Within r2SCAN+rVV10, YScTe2 (yttrium scandium telluride) in R-3m is found to have a resistivity–mean free path product along the worst axis of 13.4 ×10⁻¹⁶ Ω m².
intermetallic Pt2Au in I4/mmm was studied in r2SCAN, where its resistivity–mean free path product along the worst axis equals 8.12 ×10⁻¹⁶ Ω m².